First-principles data

transition-state theory on optB88-vdW//r2SCAN+rVV10 predicts that the reaction Mo(PhEt)2 → C16H19Mo* + H* (by C-H scission, on the surface's metal atoms; Mo(PhEt)2 = bis(ethylbenzene)molybdenum) on clean TiN(100) (1.16 nm² periodic slab, gas held at 10 Pa) (remark: r2SCAN+rVV10 missed its lab check on sticking probabilities; a structure isn't fully relaxed; crowded by its periodic images) has a common logarithm of the rate coefficient for the reverse process (per second) at 250 °C of 11.0 and a log10 of the reactive sticking probability at 250 °C of -4.0.